First-principles data

1. silicon dangling bond with three silicon neighbors after hydrogen addition, close to the interface of HfO2 with Si(001), 0.6 Å into the silicon from its upper (001) interface with HfO2 (interface 1): HSE06 (remark: one site in one model; a lower structure may be missing; this method missed its lab check) H binding energy referenced to an interstitial site 7.9 Å inside the Si (Fermi level at the center of the Si bandgap, positive if favorable) 2.42 eV, binding energy Eb vs. H_i located 7.9 Å into the Si (EF at the Si CBM, positive = bound) 2.07 eV
2. N on Si's site with added H near the interface of Al2O3 on Si(001), 3.5 Å into the Si from interface 1, the upper (001) face of Si against Al2O3: HSE06 (remark: one site in one model; the passivant doesn't stay bonded at the defect; not checked against measurements) H binding energy referenced to an interstitial site 7.9 Å inside the Si (Fermi level at the center of the Si bandgap, positive if favorable) 2.25 eV, binding energy Eb vs. H_i located 7.9 Å into the Si (EF at the Si CBM, positive = bound) 1.82 eV